First-principles data

GGA-PBEsol run on Ba2CoSe2O6Cl2 (Pnnm), -1.5% uniaxial strain along [010] finished: longest Co–neighbour distance in the first coordination sphere = 2.035 Å, mean ε_trans = 0.513 %
DFT-LDA run on CoAl2 (Cmmm, No. 65), at p = 15 GPa finished: longest Co–neighbour distance in the first coordination sphere = 2.932 Å, volume change = -7.713 %